Q: What does DFT (PBEsol) give for the Ir-Co-Ga compound IrCo$_2$Ga$_3$ in P4/mmm, No. 123?
A: The DOS within ~0.4 eV of E$_F$ is 0.461 states/eV per atom, the spin polarization near E$_F$ is 9.65 % and the largest single-site spin moment (m$_{max}$) is 0.298 μ_B.

Task: estimate the revPBE result for a neutral silicon vacancy (V$_{Si}$) (site 2 of 4) in zirconium titanium silicide (ZrTiSi$_4$) in Amm2, No. 38 (30-atom supercell, referenced to the pure elements) (remark: doubtful: it includes the strain energy of another functional's geometry).
Answer: E$_f$ 0.70 eV

Q: What does r²SCAN+rVV10 give for a (100) slab of BGaP$_2$ in P-4m2, No. 115 (8.8 Å thick film) (remark: doubtful: the gap is so narrow that the bands may be crossed or inverted)?
A: The computed lowest direct band-gap energy E$_{dir}$ is 0.267 eV.

Task: estimate the DFT (PBE) result for an ultrathin sheet of CrGeTe$_3$.
Answer: ionization energy 4.97 eV

Task: estimate the optB88-vdW result for a phosphorus substitutional on selenium (P$_{Se}$) (site 2 of 5) in Se$_5$Ta$_2$Te$_3$W$_2$ in P3m1, No. 156 (1 out of 15) (remark: doubtful).
Answer: DOS within ~0.4 eV of E$_F$ 0.438 states/eV per atom

Task: estimate the r2SCAN meta-GGA result for a titanium substitutional on tantalum (Ti$_{Ta}$) (site 2 of 2) in zirconium tantalum carbide (ZrTa$_4$C$_5$) in C2/m, No. 12 (1 out of 12).
Answer: DOS within ~0.4 eV of E$_F$ 0.274 states/eV per atom

Task: estimate the revPBE result for Ge$_2$MoSi$_2$W in Amm2, No. 38 (remark: doubtful: it includes the strain energy of another functional's geometry).
Answer: formation enthalpy -0.17 eV per atom

Task: estimate the DFT-LDA result for a (001) slab of As$_3$IZn$_2$ in C2/c, No. 15 (15.4 Å thick film) (remark: doubtful: it includes the strain energy of another functional's geometry).
Answer: surface energy σ 0.90 J/m^2